TiFeCo₂ (P4/mmm, No. 123)
functional: DFT (r2SCAN)
volume: 12.4 Å³ per atom

W₃N₅H₃ (R3m, No. 160)
functional: DFT (r2SCAN)
volume: 9.1 Å³ per atom